DFT results

1. pyrochlore Cd₂Re₂O₇: optB88-vdW formation enthalpy -1.57 eV per atom
2. KNb₃O₈ in Cmcm: HSEsol formation enthalpy -2.76 eV per atom
3. frankdicksonite (BaF₂): revPBE formation enthalpy -3.78 eV per atom; vs experiment: formation enthalpy = -286.9 kcal/mol (single crystal, 298 K)
4. type-a KCuF₃: SCAN formation enthalpy -2.43 eV per atom
5. dolomite CaMg(CO₃)₂ in R3̄: HSE06 formation enthalpy -2.24 eV per atom; vs experiment: formation enthalpy = -2328 kJ/mol (dolomite, 298 K)
6. KV₂O₄(IO₃)₃ in Ima2: r2SCAN+rVV10 formation enthalpy -1.31 eV per atom
7. rock salt YN: SCAN formation enthalpy -1.98 eV per atom; vs experiment: formation enthalpy = -71.5 kcal/mol, or -1.55 eV/atom (fcc, 298 K)
8. Ce₁₅B₈N₂₅ in R3̄c: r2SCAN+D3 formation enthalpy -1.65 eV per atom